| Formula | Space group | Case | Functional | Remark | a<sub>iso</sub>(²⁷Al) [MHz] | Axial part b of the aluminum-27 hyperfine interaction (A∥ = A<sub>iso</sub> + 2b) [MHz] |
|---|---|---|---|---|---|---|
| wurtzite AlN | P63mc | Sc on Al's site next to Zr on Al's site, charge 0, spin 1/2, about C1 symmetry, nucleus: Al with 4 N at 1.86 to 1.91 Å, 3.08 Å from the atom with the most spin | PBEsol on HSE06 geometries | the isotropic part lacks core polarization | 7.25 | 4.02 |
| corundum (aluminum oxide) | - | substitutional vanadium on the Al site, charge +1, spin 1/2, about C1 symmetry, nucleus: Al with 6 O at 1.85 to 1.96 Å, 3.28 Å from the atom with the most spin | PBEsol on HSE06 geometries | the isotropic part lacks core polarization | 14.5 | 1.28 |